First-principles data

With LDA, we obtain for B2 TiZn a compression modulus of 140 GPa. With PBEsol, we obtain for Zn6S2Se3Te (Cm, monoclinic) an enthalpy of formation of -0.65 eV per atom.